First-principles data

compound & symmetry & method & result \\
\hline
Ca2MgGa3Al4 & P-4m2 & r2SCAN & ΔEf -0.3 eV atom⁻¹ \\
C7H10CuO10 & P-1, No. 2 & r²SCAN+rVV10 & volume per atom 9 Å³/atom \\
Y3Co2Ga & P4/mmm, No. 123 & r2SCAN & calculated band gap 0.0 eV \\
Ba2Ag3Zn2 & C2/m, No. 12 & r2SCAN & volume per atom 27 Å³/atom \\